| formula | space group | system | method | density of states within about 0.4 eV of the Fermi level [states/eV per atom] |
|---|---|---|---|---|
| La3Rh2AgIn3 | P31m | neutral La vacancy, 27-atom cell | r²SCAN | 0.621 |
| PtTaSSe3 | P3m1, No. 156 | neutral V_Se defect (site 3 of 3), 24-atom supercell | r²SCAN+D3(BJ) | 0.386 |